Calculated properties

Y2SiSe (#123) by DFT-r2SCAN => volume 24.5 Å^3/atom
TaPtAl (#107) by rev-vdW-DF2 => calculated bandgap 0.00 eV
face-centered cubic ruthenium metal by LAK => average DOS within approximately ±0.2 eV of the Fermi level 1.094 states/eV per atom, mean Fermi velocity ⟨vF⟩ 6.817 10⁵ m/s, energy relative to hcp 118.6 meV atom⁻¹
PbSiC (#44) by PET-OMat-S (machine-learned potential) => enthalpy of formation 0.94 eV per atom